Crystal	Symmetry	Case	Theory	Remark	Result
GaN (wurtzite), Be content 16.7% and Zr content 16.7% of cation sites	-	0 GPa, Ga₃₂Be₈Zr₈N₄₈ quasirandom supercell, single configuration, one polar domain	DFT-LDA	the same calculation in r2SCAN+rVV10 missed its lab check	piezoelectric constant d33 12.4 pm/V; piezoelectric constant d31 -5.0 pm/V; piezoelectric constant d15 -3.0 pm/V; piezoelectric constant d33,f of a clamped film (along c) 7.88 pm/V
alpha-quartz silica	P3₂21	substitutional Te impurity at the O site (Te_O), ground-state configuration in each charge state	DD-r2SCAN	not checked against measurements	lowest principal value of the elastic dipole (positive if it expands the crystal) (charge 0) 6.3 eV; middle principal value of the elastic dipole (positive if it expands the crystal) (charge 0) 10.6 eV; highest principal value of the elastic dipole (positive if it expands the crystal) (charge 0) 19.6 eV